At the HSE06 level, the (001) face of triclinic RhCa3Sr (P-1) (21.1 Å thick) (remark: doubtful: it includes the strain energy of another functional's geometry) shows a surface energy σ of 0.44 J m-2.

At the HSE12 level, the (010) face of monoclinic ZrSrO3 (C2/c) (10.0 Å thick) shows an ionization energy of 5.76 eV.

According to r2SCAN+rVV10, the (001) face of orthorhombic V3Ti (Cmcm) (8.4 Å thick) has an electronic density of states near the Fermi level (within about 0.2 eV) of 1.403 states/eV per atom.

At the PBEsol level, a neutral H interstitial in CsLiCdO2 (C2/m) (30-atom cell) shows a calculated widest gap in the density of states around EF of 1.438 eV and a calculated energy gap between occupied and unoccupied states of 0.000 eV.

According to r2SCAN, neutral antisite Sc on the La sublattice (Sc_La) (site 1 of 2) in monoclinic ScY2La3Te6 (C2/m) (calculated in a cell of 36 atoms) has an electronic density of states near the Fermi level (within about 0.4 eV) of 0.719 states/eV per atom.

At the r2SCAN+SOC level, a neutral vacancy on the Si sublattice (V_Si) (site 7 of 7) in monoclinic Si7C3Ge4 (Cm) (42-atom supercell, elemental reference states) (remark: doubtful: it includes the strain energy of another functional's geometry) shows a formation energy E_f of 1.58 eV.

At the r2SCAN+D3(BJ) level, Ru substituting for Sb (3-fold site) in Sb2AsS2 (C2/m) (1 in 12) shows an a-axis lattice constant of 10.69 Å, a lattice constant b of 3.908 Å, a cell length c of 12.23 Å, a ⟨d⟩ from the doped site to its 3 NNs of 2.343 Å and a change in cell volume per atom of -2.960 %.

At the r2SCAN level, monoclinic Si2CGe (C2) shows a minimum distance between any two atoms of 1.928 Å.